{"compound": "MgZnAl₂GeTe₃", "space_group": "Pmm2", "method": "HSE06", "calculated lowest direct bandgap [eV]": 2.03, "mass per unit volume [g/cm³]": 4.29, "energy relative to competing phases [meV atom⁻¹]": 19}